bare Au(111), ordered monolayer of the amine C18H39N (R-NH2 → RNH2*, R = octadecyl), 3.92 molecules per nm², 2 per cell by rev-vdW-DF2 (remark: this kind of calculation missed its lab check; such changes were mostly too negative; without the herringbone reconstruction; not every molecule is bonded to the surface) → change in work function on coating -2.08 eV
bare tetragonal SrTiO3(001), SrO-ended, ordered monolayer of the carboxylic acid C9H18O2 (R-COOH → RCOO* + H*, R = octyl, H* on a surface anion), grafting density 4.95 molecules/nm², 3 per simulation cell by r2SCAN+rVV10 on rev-vdW-DF2 geometries (remark: this kind of calculation missed its lab check; such changes were mostly too negative) → change in work function on coating (the step in the vacuum level, with no band bending) 2.16 eV
clean (110) facet of RuO2, ordered monolayer of the sulfonic acid C6H6O3S (R-SO3H → RSO3* + H*, R = phenyl, H* on a surface anion), grafting density 3.4 molecules/nm², 2 per simulation cell by r2SCAN+rVV10 on rev-vdW-DF2 geometries (remark: this kind of calculation missed its lab check; r2SCAN+rVV10's magnetism here may be an artefact; such changes were mostly too negative; without spin, though the layer may be magnetic) → change in work function on coating -0.73 eV
bare W(110), ordered monolayer of the carboxylic acid C11H5F17O2 (R-COOH → RCOO* + ½ H2, R = 1H,1H,2H,2H-perfluorodecyl), 2.36 molecules per nm², 1 per cell by BEEF-vdW on rev-vdW-DF2 geometries (remark: this kind of calculation missed its lab check; such changes were mostly too negative; a carboxylate has bent over, and binds through its carbon too) → change in work function on coating 0.00 eV
(0001) face of bare ruthenium, ordered monolayer of the carboxylic acid C7HF5O2 (R-COOH → RCOO* + ½ H2, R = pentafluorophenyl), grafting density 2.65 molecules/nm², 1 per simulation cell by r2SCAN+rVV10 on rev-vdW-DF2 geometries (remark: this kind of calculation missed its lab check; such changes were mostly too negative) → change in work function on coating -0.14 eV
uncoated hexagonal La2O3 (0001), ordered monolayer of the sulfonic acid C10H5F17O3S (R-SO3H → RSO3* + H*, R = 1H,1H,2H,2H-perfluorodecyl, H* on a surface anion), grafting density 2.49 molecules/nm², 1 per simulation cell by rev-vdW-DF2 (remark: this kind of calculation missed its lab check; such changes were mostly too negative; includes a rearrangement of the surface) → change in work function on coating (the step in the vacuum level, with no band bending) -0.35 eV
bare (0001) surface of θ-TaN ending in an Ta layer, ordered monolayer of the carboxylic acid C5H10O2 (R-COOH → RCOO* + ½ H2, R = butyl), grafting density 5.38 molecules/nm², 2 per simulation cell by r2SCAN+rVV10 on rev-vdW-DF2 geometries (remark: this kind of calculation missed its lab check; such changes were mostly too negative; a carboxylate has bent over, and binds through its carbon too) → change in work function on coating -1.84 eV
clean (100) facet of MgO, ordered monolayer of the sulfonic acid C18H38O3S (R-SO3H → RSO3* + H*, R = octadecyl, H* on a surface anion), grafting density 3.79 molecules/nm², 1 per simulation cell by optB88-vdW on rev-vdW-DF2 geometries (remark: this kind of calculation missed its lab check; such changes were mostly too negative) → change in work function on coating (the step in the vacuum level, with no band bending) 0.85 eV
bare (010) facet of the β polymorph of Ga2O3, ordered monolayer of the carboxylic acid C11H5F17O2 (R-COOH → RCOO* + H*, R = 1H,1H,2H,2H-perfluorodecyl, H* on a surface anion), grafting density 1.46 molecules/nm², 1 per simulation cell by rev-vdW-DF2 (remark: this kind of calculation missed its lab check; such changes were mostly too negative) → change in work function on coating (the step in the vacuum level, with no band bending) -0.68 eV
(111) face of bare rhodium, ordered monolayer of the alkyne C10H18 (R-C≡CH → RCC* + ½ H2, R = octyl), grafting density 4.02 molecules/nm², 1 per simulation cell by optB88-vdW on rev-vdW-DF2 geometries (remark: this kind of calculation missed its lab check; such changes were mostly too negative; noisy by about 0.05 eV) → change in work function on coating -1.45 eV
(110) face of bare copper, ordered monolayer of the carboxylic acid C7H6O2 (R-COOH → RCOO* + ½ H2, R = phenyl), grafting density 3.19 molecules/nm², 2 per simulation cell by BEEF-vdW on rev-vdW-DF2 geometries (remark: this kind of calculation missed its lab check; such changes were mostly too negative; a thicker slab binds a little more weakly) → change in work function on coating -0.41 eV
bare (1-102) surface of α-Al2O3, ordered monolayer of the phosphonic acid C6H7O3P (R-PO(OH)2 → RPO3H* + H*, R = phenyl, H* on a surface anion), grafting density 4.11 molecules/nm², 2 per simulation cell by rev-vdW-DF2 (remark: this kind of calculation missed its lab check; such changes were mostly too negative; protons moved, so the layer isn't quite the equation's product) → change in work function on coating (the step in the vacuum level, with no band bending) -0.78 eV
clean (10-10) facet of AlN, ordered monolayer of the phosphonic acid C6H2F5O3P (R-PO(OH)2 → RPO3H* + H*, R = pentafluorophenyl, H* on a surface anion), grafting density 2.59 molecules/nm², 2 per simulation cell by BEEF-vdW on rev-vdW-DF2 geometries (remark: this kind of calculation missed its lab check; such changes were mostly too negative; protons moved, so the layer isn't quite the equation's product) → change in work function on coating (the step in the vacuum level, with no band bending) 2.35 eV
bare rutile SnO2(110), ordered monolayer of the amine C12H27N (R-NH2 → RNH2*, R = dodecyl), grafting density 4.66 molecules/nm², 2 per simulation cell by rev-vdW-DF2 (remark: this kind of calculation missed its lab check; sensitive to the slab's thickness; such changes were mostly too negative; not every molecule is bonded to the surface) → change in work function on coating (the step in the vacuum level, with no band bending) -2.37 eV
clean (001) surface of monoclinic ZrO2, ordered monolayer of the phosphonic acid C4H11O3P (R-PO(OH)2 → RPO3H* + H*, R = butyl, H* on a surface anion), grafting density 3.73 molecules/nm², 1 per simulation cell by rev-vdW-DF2 (remark: this kind of calculation missed its lab check; such changes were mostly too negative; the surface may rebuild to a lower form) → change in work function on coating (the step in the vacuum level, with no band bending) -1.27 eV
(0001) face of bare cobalt, ordered monolayer of the sulfonic acid C10H5F17O3S (R-SO3H → RSO3* + ½ H2, R = 1H,1H,2H,2H-perfluorodecyl), grafting density 3.81 molecules/nm², 2 per simulation cell by rev-vdW-DF2 (remark: this kind of calculation missed its lab check; such changes were mostly too negative) → change in work function on coating -0.52 eV
(111) face of bare nickel, ordered monolayer of the thiol C6HF5S (R-SH → RS* + ½ H2, R = pentafluorophenyl), grafting density 3.21 molecules/nm², 2 per simulation cell by BEEF-vdW on rev-vdW-DF2 geometries (remark: this kind of calculation missed its lab check; such changes were mostly too negative) → change in work function on coating 0.04 eV
(111) face of bare silver, ordered monolayer of the phosphonic acid C11H25O3P (R-PO(OH)2 → RPO3H* + ½ H2, R = undecyl), grafting density 3.97 molecules/nm², 2 per simulation cell by BEEF-vdW on rev-vdW-DF2 geometries (remark: this kind of calculation missed its lab check; such changes were mostly too negative) → change in work function on coating -0.30 eV
clean (100) facet of TiC, ordered monolayer of the carboxylic acid C13H26O2 (R-COOH → RCOO* + ½ H2, R = dodecyl), grafting density 3.57 molecules/nm², 1 per simulation cell by BEEF-vdW on rev-vdW-DF2 geometries (remark: this kind of calculation missed its lab check; such changes were mostly too negative) → change in work function on coating -0.28 eV
(111) face of bare aluminum, ordered monolayer of the amine C8H19N (R-NH2 → RNH2*, R = octyl), grafting density 4.15 molecules/nm², 2 per simulation cell by optB88-vdW on rev-vdW-DF2 geometries (remark: this kind of calculation missed its lab check; such changes were mostly too negative; noisy by about 0.05 eV; a thicker slab binds a little more weakly; its size may be too small, as electrons may leak into the layer) → change in work function on coating -2.48 eV
adsorbate-free W2N(001) (tetragonal, β-Mo2N prototype), ordered monolayer of the amine C18H39N (R-NH2 → RNH2*, R = octadecyl), grafting density 3.64 molecules/nm², 2 per simulation cell by BEEF-vdW on rev-vdW-DF2 geometries (remark: this kind of calculation missed its lab check; such changes were mostly too negative) → change in work function on coating -2.16 eV
hydroxylated monoclinic HfO2(001), with 7.6 bridging OH per nm², ordered monolayer of the silanetriol C10H7F17O3Si (O-H* + R-Si(OH)3 → O-Si(OH)2R* + H2O, R = 1H,1H,2H,2H-perfluorodecyl), 2.53 molecules per nm², 2 per cell by optB88-vdW on rev-vdW-DF2 geometries (remark: this kind of calculation missed its lab check; such changes were mostly too negative; the silanes aren't cross-linked) → change in work function on coating (the step in the vacuum level, with no band bending) 0.42 eV
bare ZnO(10-10) in the wurtzite structure, ordered monolayer of the phosphonic acid C6H2F5O3P (R-PO(OH)2 → RPO3H* + H*, R = pentafluorophenyl, H* on a surface anion), grafting density 2.39 molecules/nm², 2 per simulation cell by rev-vdW-DF2 (remark: this kind of calculation missed its lab check; such changes were mostly too negative; protons moved, so the layer isn't quite the equation's product) → change in work function on coating (the step in the vacuum level, with no band bending) 0.93 eV
bare rutile TiO2(110), ordered monolayer of C6H6O (R-OH → RO* + H*, R = phenyl, H* on a surface anion), grafting density 3.49 molecules/nm², 2 per simulation cell by rev-vdW-DF2 (remark: this kind of calculation missed its lab check; sensitive to the slab's thickness; such changes were mostly too negative) → change in work function on coating (the step in the vacuum level, with no band bending) -1.08 eV
clean (10-10) facet of GaN, ordered monolayer of the phosphonic acid C11H23O3P (R-PO(OH)2 → RPO3H* + H*, R = undec-10-enyl, H* on a surface anion), grafting density 4.06 molecules/nm², 2 per simulation cell by r2SCAN+rVV10 on rev-vdW-DF2 geometries (remark: this kind of calculation missed its lab check; such changes were mostly too negative; protons moved, so the layer isn't quite the equation's product) → change in work function on coating (the step in the vacuum level, with no band bending) 0.87 eV
clean (111) facet of Cu2O, ordered monolayer of the carboxylic acid C12H25NO2 (R-COOH → RCOO* + H*, R = 11-aminoundecyl, H* on a surface anion), grafting density 3.23 molecules/nm², 1 per simulation cell by r2SCAN+rVV10 on rev-vdW-DF2 geometries (remark: this kind of calculation missed its lab check; such changes were mostly too negative; a non-stoichiometric surface may be more stable; protons moved, so the layer isn't quite the equation's product; includes a rearrangement of the surface) → change in work function on coating (the step in the vacuum level, with no band bending) -2.21 eV
clean (110) facet of NiAl, ordered monolayer of the phosphonic acid C8H19O3P (R-PO(OH)2 → RPO3* + H2, R = octyl), grafting density 4.33 molecules/nm², 1 per simulation cell by BEEF-vdW on rev-vdW-DF2 geometries (remark: this kind of calculation missed its lab check; such changes were mostly too negative) → change in work function on coating -1.94 eV
(111) face of bare platinum, ordered monolayer of the phosphonic acid C6H6F9O3P (R-PO(OH)2 → RPO3H* + ½ H2, R = 1H,1H,2H,2H-perfluorohexyl), grafting density 3.75 molecules/nm², 1 per simulation cell by rev-vdW-DF2 (remark: this kind of calculation missed its lab check; such changes were mostly too negative) → change in work function on coating 0.01 eV
(110) face of bare niobium, ordered monolayer of the thiol C12H26S (R-SH → RS* + ½ H2, R = dodecyl), grafting density 5.21 molecules/nm², 2 per simulation cell by optB88-vdW on rev-vdW-DF2 geometries (remark: this kind of calculation missed its lab check; such changes were mostly too negative; noisy by about 0.05 eV) → change in work function on coating -2.25 eV
Si(111), with one OH on each top Si atom, ordered monolayer of the aminosilane C22H49NSi (O-H* + R-SiMe2(NMe2) → O-SiMe2R* + HNMe2, R = octadecyl), grafting density 3.13 molecules/nm², 2 per simulation cell by optB88-vdW on rev-vdW-DF2 geometries (remark: this kind of calculation missed its lab check; such changes were mostly too negative) → change in work function on coating (the step in the vacuum level, with no band bending) -0.30 eV
(111) face of Ge with one Ge–H bond per top-layer atom, ordered monolayer of the alkene C12H7F17 (Ge-H* + R-CH=CH2 → Ge-CH2CH2R*, R = 1H,1H,2H,2H-perfluorodecyl), grafting density 2.89 molecules/nm², 2 per simulation cell by BEEF-vdW on rev-vdW-DF2 geometries (remark: this kind of calculation missed its lab check; such changes were mostly too negative) → change in work function on coating (the step in the vacuum level, with no band bending) 0.58 eV
(110) face of bare molybdenum, ordered monolayer of the phosphonic acid C6H2F5O3P (R-PO(OH)2 → RPO3H* + ½ H2, R = pentafluorophenyl), grafting density 2.86 molecules/nm², 1 per simulation cell by optB88-vdW on rev-vdW-DF2 geometries (remark: this kind of calculation missed its lab check; such changes were mostly too negative; noisy by about 0.05 eV) → change in work function on coating -0.74 eV